Calculated properties

formula & space group & method & theoretical E$_{gap}$ [eV] \\
\hline
Li6 O5 Zn2 & C2/m & hybrid DFT (HSE06) & 4.46 \\